crystal	space group	system	method	remark	result
CuGeAsS	Pmm2, orthorhombic	-	DFT-r2SCAN	-	calculated band gap 0.00 eV
NaBi5Ta4O18	Cm, monoclinic	(010) surface plane	r2SCAN+rVV10	from the mean of two faces 2.2 eV apart	semilocal electron affinity 2.77 eV; semilocal ionisation energy 6.10 eV